Simulation summary

* scandium sesquiselenide (Pnma): rVV10 bulk modulus 72 GPa
* Ta$_4$NiIr$_7$ (C2/m): MACE-MPA-0 (machine-learned potential) bulk modulus 323 GPa
* Au2AgZn (P4/mmm): DFT (PBEsol) bulk modulus 143 GPa
* Rb3GaP2O8 (C2/m): MACE-MPA-0 (machine-learned potential) bulk modulus 61 GPa